Calculated properties

TaRh2 (I41/amd), (001) surface, 12.0 Å film; PBEsol; work function: 4.84 eV
InRh2Fe (Fm-3m, no. 225), (110) face, 8.7 Å thick film; PBEsol; work function: 4.62 eV
PdRh5 (P4/mmm, no. 123), (110) face, 7.6 Å thick film; HSE06; work function: 5.24 eV
NiFeCaAs2 (I-4m2, no. 119), (100) face, 6.0 Å thick film; PBEsol (remark: not the ground state); work function: 4.00 eV
InAg8 (I4/mmm, no. 139), (100) face, 17.3 Å thick film; PBEsol; work function: 4.26 eV
NbTa2 (P-3m1, no. 164), (10-10) face, 12.0 Å thick film; r²SCAN; work function: 3.84 eV
Al5Cu3 (C2/m, no. 12), (100) face, 9.2 Å thick film; PBEsol; work function: 4.40 eV
W2Nb (P-3m1, no. 164), (10-10) face, 15.6 Å thick film; rev-vdW-DF2; work function: 4.43 eV